HSE06 predicts that interstitial H near the interface of SiO2 on relaxed Si0.25Ge0.75(001) (1.2 Å from interface 2 in a-SiO₂, bonded to 1 Ge for q = +1 and to 1 Si for q = -1) (remark: one site in one model; a metastable level; its rebonding leaves an atom further out short of a bond; this method missed its lab check; includes rebonding) has an ε_vert(+1→0) − E_VBM(Si₀.₂₅Ge₀.₇₅) of 0.63 eV, an E_relax after vertical transition (+1 → 0) of 0.37 eV, an ε_vert(0→+1) − E_VBM(Si₀.₂₅Ge₀.₇₅) of -0.19 eV, an E_relax after vertical transition (0 → +1) of 0.44 eV and a mass-weighted distortion ΔQ (+1/0) of 5.1 amu^½ Å.